DFT results

When rhombohedral Mg3Hg2Te5 (R3m, rhombohedral) is calculated with DFT-LDA, the E_form is -0.5 eV/atom.

We ran MS1 on hexagonal TaV2N3 (P6_3mc, hexagonal) (remark: doubtful: it includes the strain energy of another functional's geometry) and found that its E_form is -0.7 eV/atom.